{"formula": "4H-SiC", "sg": "P63mc", "case": "Na on C's site, 4H polytype, hexagonal (h) C site, charge +3, Na relaxed off the site, like an interstitial beside a vacancy", "xc": "HSE06 (partly with r2SCAN force constants) + T-matrix", "remark": "not checked against measurements; the defect's scattering is probably a little low; a weak resonance can come from the cell's size; from a small supercell, whose images affect the defect strongly", "resonance frequency for phonon scattering [THz]": 2.9}